{"formula": "Pt2Co2Ga3Al3", "sg": "Pm", "xc": "PET-OMat-S (machine-learned potential)", "V/N [Å³ per atom]": 15}
{"formula": "Mg2SSe", "sg": "R3m", "case": "(11-20) face, 6.2 Å thick", "xc": "PBEsol+D3(BJ)", "remark": "doubtful: it includes the strain energy of another functional's geometry", "surface energy σ [J/m2]": 0.8}
{"formula": "MgV2O6", "sg": "C2/m", "case": "(0 1 0) face, 5.2 Å thick", "xc": "LAK", "ionisation energy [eV]": 8.0}
{"formula": "Li2AgSn", "sg": "F-43m", "case": "neutral V_Ag, periodic cell with 32 atoms", "xc": "revPBE", "DOS within ~0.4 eV of EF [states/eV per atom]": 0.302}